Compound, Case, Theory, Remark, Average length of the stretching bonds [Å], "k∥ (Cartesian, interatomic, along the bond) [eV/Å²]", Share of the assigned vibration in the band [%]
α-cristobalite SiO2(101) surface with 4.9 single silanol groups per nm², "band of the O-C stretch of CH3 bonded to O (the lower in wavenumber of 2 such; one mode per cell) at the reacting site after the step O-Hf(OMe)3* → O-HfH(OMe)2* + H2C=O (earlier: Hf(OMe)4 monomer binds at O-H and loses OMe as MeOH), 1.6 nm² cell", r2SCAN+rVV10, the product may have lower forms, 1.429, 19.6, 80